{"formula": "InB2N2P", "sg": "Amm2", "xc": "PBE0", "theoretical band gap [eV]": 2.13}
{"formula": "SrTiO3", "sg": "R3m, no. 160", "xc": "GW (G0W0 from PBE)", "theoretical band gap [eV]": 3.55, "measured": "SrTiO3 (Pm-3m): band gap = 3.2 eV (bulk)"}
{"formula": "romarchite (SnO)", "xc": "revPBE+D3(BJ)", "remark": "without LO-TO splitting", "highest zone-center phonon [cm⁻¹]": 524}
{"formula": "GaB3P4", "sg": "P-43m, no. 215", "xc": "PBE+SOC", "electron effective mass [electron masses]": 0.25}
{"formula": "RuH3", "sg": "R-3c, no. 167", "xc": "revPBE", "remark": "doubtful: it includes the strain energy of another functional's geometry", "formation energy [eV per atom]": 0.46}
{"formula": "Pb3CdS4", "sg": "R-3m, no. 166", "case": "biaxially strained by +1% in the (0001) plane", "xc": "SevenNet-0 (machine-learned potential)", "volume [Å³ per atom]": 25.6}
{"formula": "MgZn2O3", "sg": "Cc", "case": "-4.5% uniaxial strain along [001]", "xc": "MACE-MPA-0 (machine-learned potential)", "volume [Å³ per atom]": 12.1}
{"formula": "Nb2O5", "sg": "Pmmn", "xc": "r2SCAN", "lattice constant a [Å]": 3.821, "lattice constant b [Å]": 12.93, "lattice constant c [Å]": 3.970, "density [g/cm³]": 4.500, "mean distance to the nearest neighbour [Å]": 1.857, "shortest distance from O to its first shell of neighbours [Å]": 1.780, "measured": "Nb2O5 (monoclinic): density = 4.6 g/cm³"}
{"formula": "Hg3Zn3SeTe5", "sg": "P3m1", "xc": "PBEsol", "formation energy [eV per atom]": -0.25}
{"formula": "CdSnZnO3", "sg": "Pmm2, no. 25", "xc": "MACE-MPA-0 (machine-learned potential)", "volume [Å³ per atom]": 17.9}
{"formula": "Pb3GeSn2", "sg": "P3m1", "xc": "SCAN", "density of states within about 0.2 eV of the Fermi level [states/eV per atom]": 0.178}
{"formula": "Ge2V2Te5", "sg": "P-3m1, no. 164", "case": "P-3m1-ordered, unlike-pair fraction 43%", "xc": "PBEsol", "remark": "doubtful", "density of states within about 0.4 eV of the Fermi level [states/eV per atom]": 0.672, "spin polarisation near the Fermi level [%]": 85.68}
{"formula": "Sr3LaSi8", "sg": "R32, no. 155", "xc": "SevenNet-0 (machine-learned potential)", "lowest optical phonon at the zone centre (negative if imaginary) [cm⁻¹]": 25.23}
{"formula": "Cu3GaN", "sg": "Pm-3m, no. 221", "xc": "SevenNet-0 (machine-learned potential)", "formation energy [eV per atom]": 0.22}
{"formula": "ZrNbO4", "sg": "P4/mmm, no. 123", "case": "[110], [001] shear strain component = +2.25%", "xc": "PBEsol", "mean distance to the nearest neighbour [Å]": 2.147, "shortest distance from O to its first shell of neighbours [Å]": 2.142, "longest distance from O to its first shell of neighbours [Å]": 2.544}
{"formula": "Hf2Si2PBr", "sg": "P4mm", "case": "on the lattice of Hf2Si2PCl", "xc": "PBE", "shear modulus (Hill average) [GPa]": 84.93, "Young's modulus (Hill average) [GPa]": 210.6, "elastic constant C11 [GPa]": 230.2, "elastic constant C12 [GPa]": 85.18, "elastic constant C13 [GPa]": 92.21, "elastic constant C33 [GPa]": 215.1}